DFT results

SevenNet-l3i5 (machine-learned potential) predicts that MgZn4Se2Te3 (space group R3m) (-2% uniaxial strain along [1-100]) has a lowest zone-centre optic mode frequency (negative when imaginary) of 28.48 1/cm.
LDA gives SiP (space group R3̄m) (at 3 GPa) a lowest zone-centre optic mode frequency (negative when imaginary) of 99.64 1/cm.
rVV10 predicts that Pd₃SeS₅ (space group P3m1) has a lowest zone-centre optic mode frequency (negative when imaginary) of 37.61 1/cm.
PBEsol gives HfAl₅ (space group Cmmm) (+1% [001] uniaxial strain) a lowest zone-centre optic mode frequency (negative when imaginary) of 152.1 1/cm.
HSE06 gives Pb3SnO6 (space group R-3) (at 6 GPa) a lowest zone-centre optic mode frequency (negative when imaginary) of 46.94 1/cm.
rev-vdW-DF2 predicts that Cs₅CuSbAs (space group R3m) has a lowest zone-centre optic mode frequency (negative when imaginary) of 29.27 1/cm.
MACE-MPA-0 (machine-learned potential) gives LiZrSe₂ (space group P3̄m1) (uniaxial ε_[0001] = +1.5%, ε⊥ = 0) a lowest zone-centre optic mode frequency (negative when imaginary) of 125.2 1/cm.
PBEsol predicts that Mg₂NBr (space group R3̄m) has a lowest zone-centre optic mode frequency (negative when imaginary) of 75.91 1/cm, a ⟨ε∞⟩ of 5.269, an average lattice thermal conductivity at 300 K of 6.661 W/mK, a lattice thermal conductivity κ⊥ (normal to c) at 300 K of 7.918 W/mK, a directionally averaged lattice thermal conductivity at 300 K without isotope scattering of 6.779 W/mK and a direction-averaged n(0) of 2.295.
r2SCAN gives Na₃TeF (space group Pm3̄m) (-0.8% (001) biaxial strain) a lowest zone-centre optic mode frequency (negative when imaginary) of 114.1 1/cm.
PET-MAD-S 1.6 (machine-learned potential) predicts that BaHgAsH (space group P4/nmm) ((001) biaxial strain, ε∥ = -1.5%, ε⊥ = 0) has a lowest zone-centre optic mode frequency (negative when imaginary) of 41.78 1/cm.
rVV10 gives Hf₂Pt₂Se₇Te (space group P3m1) (at 4 GPa) a lowest zone-centre optic mode frequency (negative when imaginary) of 25.75 1/cm.
r2SCAN gives tetragonal SiS₂ (space group I4̄2d) a lowest zone-centre optic mode frequency (negative when imaginary) of 125.1 1/cm, an average lattice thermal conductivity at 300 K of 14.98 W/mK, a lattice thermal conductivity κ⊥ (normal to c) at 300 K of 13.54 W/mK, a c-axis lattice thermal conductivity at 300 K of 17.87 W/mK and a directionally averaged lattice thermal conductivity at 300 K without isotope scattering of 15.26 W/mK.
PET-MAD-S 1.6 (machine-learned potential) gives BaPdTe (space group P6̄m2) a lowest zone-centre optic mode frequency (negative when imaginary) of 58.34 1/cm.
SevenNet-l3i5 (machine-learned potential) gives CrB (space group Cmcm) ([100], [010] shear strain component = +3.6%) a lowest zone-centre optic mode frequency (negative when imaginary) of 195.1 1/cm.
HSE06 predicts that Mn₂FeNi (space group Pmm2) (at 6 GPa) has a lowest zone-centre optic mode frequency (negative when imaginary) of 151.4 1/cm.
MACE-MPA-0 (machine-learned potential) predicts that In₃Al₃Sb₂As₄ (space group P3m1) ((112̄0) biaxial strain, ε∥ = -3%, ε⊥ = 0) has a lowest zone-centre optic mode frequency (negative when imaginary) of 26.94 1/cm.